Calculated properties

r²SCAN+U predicts that triclinic NiFe₂V₃(PO₄)₆ (P1) has a number of 3p electrons per phosphorus atom in filled states of 1.0, a centre of gravity of the occupied P 3p states with respect to the top of the valence band of -6.59 eV, a number of 2p electrons per oxygen atom in filled states of 5.0 and a centre of gravity of the occupied O 2p states with respect to the top of the valence band of -4.42 eV.
r2SCAN predicts that Ta5Ga2Sn (I4/mcm) has a number of 5d electrons per tantalum atom in filled states of 4.1, an occupied Ta 5d band centre relative to EF of -1.97 eV, a number of 4s electrons per gallium atom in filled states of 1.0, an occupied Ga 4s band centre relative to EF of -7.25 eV, a number of 4p electrons per gallium atom in filled states of 2.4 and an occupied Ga 4p band centre relative to EF of -3.15 eV.
r2SCAN predicts that Y2CuGa5 (I4mm) has a number of 4p electrons per gallium atom in filled states of 2.1 and an occupied Ga 4p band centre relative to EF of -2.89 eV.
r²SCAN+rVV10 predicts that monoclinic gallium(III) sulfide (Cm) has a number of 4s electrons per gallium atom in filled states of 1.0, a centre of gravity of the occupied Ga 4s states with respect to the top of the valence band of -8.20 eV, a number of 4p electrons per gallium atom in filled states of 1.7, a number of 3p electrons per sulfur atom in filled states of 4.5 and a centre of gravity of the occupied S 3p states with respect to the top of the valence band of -3.24 eV.
r²SCAN+rVV10 gives CsKCuSb (Cmcm) a number of 5s electrons per antimony atom in filled states of 1.7, a centre of gravity of the occupied Sb 5s states with respect to the top of the valence band of -8.65 eV, a number of 5p electrons per antimony atom in filled states of 4.6 and a centre of gravity of the occupied Sb 5p states with respect to the top of the valence band of -1.62 eV.
r2SCAN predicts that rhombohedral Mg₂Pd₃Sb₂ (R3m) has a number of 4d electrons per palladium atom in filled states of 9.5, an occupied Pd 4d band centre relative to EF of -3.42 eV, a number of 5s electrons per antimony atom in filled states of 1.7, an occupied Sb 5s band centre relative to EF of -9.95 eV, a number of 5p electrons per antimony atom in filled states of 3.9 and an occupied Sb 5p band centre relative to EF of -3.71 eV.
r²SCAN+rVV10 gives monoclinic K₈At₃Br₄ (C2/m) a number of 3p electrons per potassium atom in filled states of 5.9, an occupied K 3p band centre relative to EF of -16.08 eV, a number of 6p electrons per astatine atom in filled states of 5.7, an occupied At 6p band centre relative to EF of -4.25 eV, a number of 4p electrons per bromine atom in filled states of 5.8 and an occupied Br 4p band centre relative to EF of -4.85 eV.
r2SCAN gives Sc2NiZn (P4/mmm) a number of 3d electrons per scandium atom in filled states of 2.1, an occupied Sc 3d band centre relative to EF of -1.78 eV, a number of 3d electrons per nickel atom in filled states of 8.9, an occupied Ni 3d band centre relative to EF of -1.91 eV, a number of 3d electrons per zinc atom in filled states of 9.9 and an occupied Zn 3d band centre relative to EF of -7.37 eV.
r2SCAN predicts that trigonal FrAgGeF₆ (P312) has a number of 4d electrons per silver atom in filled states of 10, a centre of gravity of the occupied Ag 4d states with respect to the top of the valence band of -0.50 eV, a number of 4s electrons per germanium atom in filled states of 0.5, a centre of gravity of the occupied Ge 4s states with respect to the top of the valence band of -8.51 eV, a number of 4p electrons per germanium atom in filled states of 0.7 and a centre of gravity of the occupied Ge 4p states with respect to the top of the valence band of -5.71 eV.
r2SCAN gives orthorhombic NbMnB (Pmma) a number of 4d electrons per niobium atom in filled states of 4.2, an occupied Nb 4d band centre relative to EF of -2.95 eV, a number of 3d electrons per manganese atom in filled states of 5.7, an occupied Mn 3d band centre relative to EF of -2.36 eV, a number of 2p electrons per boron atom in filled states of 2.6 and an occupied B 2p band centre relative to EF of -3.71 eV.
r2SCAN gives SrAu2InAl (P4/nmm) a number of 5d electrons per gold atom in filled states of 9.7, an occupied Au 5d band centre relative to EF of -5.12 eV, a number of 5s electrons per indium atom in filled states of 1.3, an occupied In 5s band centre relative to EF of -5.49 eV, a number of 5p electrons per indium atom in filled states of 2.4 and an occupied In 5p band centre relative to EF of -2.87 eV.
r2SCAN predicts that orthorhombic TiSnSb (Fddd) has a number of 3d electrons per titanium atom in filled states of 3.0, an occupied Ti 3d band centre relative to EF of -1.36 eV, a number of 5s electrons per tin atom in filled states of 1.5, an occupied Sn 5s band centre relative to EF of -6.94 eV, a number of 5p electrons per tin atom in filled states of 2.6 and an occupied Sn 5p band centre relative to EF of -2.78 eV.
r2SCAN gives trigonal Mg₃PdCu₂ (P3̄m1) a number of 4d electrons per palladium atom in filled states of 9.7, an occupied Pd 4d band centre relative to EF of -3.30 eV, a number of 3d electrons per copper atom in filled states of 9.9 and an occupied Cu 3d band centre relative to EF of -3.11 eV.
r2SCAN gives LaMgSi3 (Cmcm) a number of 5d electrons per lanthanum atom in filled states of 2.4, an occupied La 5d band centre relative to EF of -2.82 eV, a number of 4f electrons per lanthanum atom in filled states of 0.2, an occupied La 4f band centre relative to EF of -1.39 eV, a number of 3p electrons per silicon atom in filled states of 3.0 and an occupied Si 3p band centre relative to EF of -3.87 eV.
r2SCAN predicts that SrAg2ZnSn (Imm2) has a number of 5p electrons per tin atom in filled states of 3.7 and an occupied Sn 5p band centre relative to EF of -2.53 eV.
r2SCAN predicts that orthorhombic CoZnGa₄ (Ibam) has a number of 4p electrons per gallium atom in filled states of 2.2 and an occupied Ga 4p band centre relative to EF of -4.09 eV.